First-principles data

r²SCAN+rVV10 predicts that the reaction O-H* + Hf(NEtMe)4 → O-Hf(NEtMe)3* + HNEtMe (first ligand exchange) on α-cristobalite SiO2(101) with 4.9 Q3 silanols (single Si-OH) per nm² (1.63 nm² cell) has a q_Bader of the reacting O atom at the TS of -1.53 e, a q_Bader of the reacting H atom at the TS of 0.59 e, a q_Bader of the reacting Hf atom at the TS of 2.42 e and a q_Bader of the reacting N atom at the TS of -1.26 e. r²SCAN+rVV10 predicts that the reaction O-H* + MoO2Cl2 → O-MoO2Cl* + HCl on amorphous HfO2 with 6.7 OH/nm² (1.19 nm² cell) (remark: one patch of a glass that a learned potential made) has a Bader partial charge on the reacting O atom in the transition-state structure of -1.12 e, a Bader partial charge on the reacting H atom in the transition-state structure of 0.52 e, a Bader partial charge on the reacting Mo atom in the transition-state structure of 2.60 e and a Bader partial charge on the reacting Cl atom in the transition-state structure of -0.62 e. r²SCAN+rVV10 predicts that the reaction [C4H9O3P]H* + Mo(NtBu)2(NMe2)2 → [C4H9O3P]Mo(NtBu)2(NMe2)* + HNMe2 (Mo(NtBu)2(NMe2)2 = bis(tert-butylimido)bis(dimethylamido)molybdenum) at a full inhibitor layer of butylphosphonic acid (bound by BuPO3H2 + OH* → PC4H10O3* + H2O; 5.4 per nm²) on amorphous Al2O3 with 7.2 OH per nm² (1.11 nm² cell) (remark: one patch of a glass that a learned potential made; the reference layer relaxed to a lower form; the slab has a lower form) has a Bader partial charge on the reacting O atom in the transition-state structure of -1.49 e, a Bader partial charge on the reacting H atom in the transition-state structure of 0.58 e, a Bader partial charge on the reacting Mo atom in the transition-state structure of 2.25 e and a Bader partial charge on the reacting N atom in the transition-state structure of -1.18 e. r²SCAN+rVV10 predicts that the reaction O-H* + Zr(NMe2)4 → O-Zr(NMe2)3* + HNMe2 (Zr(NMe2)4 = tetrakis(dimethylamido)zirconium) at a full inhibitor layer of (dimethylamino)trimethylsilane (bound by SiMe3(NMe2) + H* → SiC3H9* + C2H7N; 3.0 per nm²), less one molecule per cell, on m-ZrO2(-111) hydroxylated with 4.5 bridging OH nm⁻² (1.33 nm² cell) (remark: an unconfirmed saddle) has a Bader partial charge on the reacting O atom in the transition-state structure of -1.29 e, a Bader partial charge on the reacting H atom in the transition-state structure of 0.57 e, a Bader partial charge on the reacting Zr atom in the transition-state structure of 2.40 e and a Bader partial charge on the reacting N atom in the transition-state structure of -1.25 e. r²SCAN+rVV10 predicts that the reaction [C6H15O3Si]* + Ru(tmm)(CO)3 → [C6H15O3Si]Ru(tmm)(CO)2* + CO (Ru(tmm)(CO)3 = tricarbonyl(trimethylenemethane)ruthenium) at a full inhibitor layer of trimethoxy(propyl)silane (bound by Si(nPr)(OMe)3 → SiC6H15O3* + ½ H2; 1.8 per nm²) on bare (111) face of platinum (1.67 nm² cell) (remark: an unconfirmed saddle) has a Bader partial charge on the reacting O atom in the transition-state structure of -1.38 e, a Bader partial charge on the reacting Ru atom in the transition-state structure of 0.89 e and a Bader partial charge on the reacting C atom in the transition-state structure of 1.12 e. r²SCAN+rVV10 gives the etch step *Ru + *OH + HBr(g) → *Ru-Br + H2O(g) (HBr turning OH into H2O; once the site has reacted with 1 HBr) on Ru(0001), with a quarter layer of O in hcp hollows (2×2) (1.01 nm² cell) (remark: the reference surface relaxed to a lower form; the saddle covers only a later part of the step; the saddle may be that of another motion) a net Bader charge on the reacting O atom at the saddle point of -1.19 e, a net Bader charge on the reacting Br atom at the saddle point of -0.45 e and a net Bader charge on the reacting H atom at the saddle point of 0.61 e. r²SCAN+rVV10 predicts that the reaction O-H* + MoO2Cl2 → O-MoO2Cl* + HCl at a full inhibitor layer of bis(dimethylamino)dimethylsilane (bound by SiMe2(NMe2)2 + H* → SiC4H12N* + C2H7N; 2.0 per nm²) on amorphous TiO2 with 4.1 OH/nm² (1.46 nm² cell) (remark: one patch of a glass that a learned potential made) has a Bader partial charge on the reacting O atom in the transition-state structure of -1.13 e, a Bader partial charge on the reacting H atom in the transition-state structure of 0.49 e, a Bader partial charge on the reacting Mo atom in the transition-state structure of 2.59 e and a Bader partial charge on the reacting Cl atom in the transition-state structure of -0.52 e. r²SCAN+rVV10 gives the reaction [C5H7O2]* + Ru(tmm)(CO)3 → [C5H7O2]Ru(tmm)(CO)2* + CO (Ru(tmm)(CO)3 = tricarbonyl(trimethylenemethane)ruthenium) at a full inhibitor layer of acetylacetone (enol) (bound by Hacac + NH2* → C5H7O2* + NH3; 3.4 per nm²), less one molecule per cell, on amorphous Si3N4 with 4.3×10¹⁴ cm⁻² NH2 and 4.3×10¹⁴ cm⁻² NH (1.16 nm² cell) (remark: an unconfirmed saddle; one patch of a glass that a learned potential made; the slab has a lower form) a Bader partial charge on the reacting O atom in the transition-state structure of -1.18 e, a Bader partial charge on the reacting Ru atom in the transition-state structure of 0.89 e and a Bader partial charge on the reacting C atom in the transition-state structure of 1.15 e. r²SCAN+rVV10 gives the reaction Ru(dmbd)(CO)3 → Ru(dmbd)(CO)2* + CO (Ru(dmbd)(CO)3 = tricarbonyl(2,3-dimethylbutadiene)ruthenium) on amorphous WO3 with 4.1 × 10¹⁴ OH/cm² (model of W native oxide) (1.46 nm² cell) (remark: one patch of a glass that a learned potential made) a Bader partial charge on the reacting O atom in the transition-state structure of -0.95 e, a Bader partial charge on the reacting Ru atom in the transition-state structure of 0.89 e and a Bader partial charge on the reacting C atom in the transition-state structure of 1.12 e.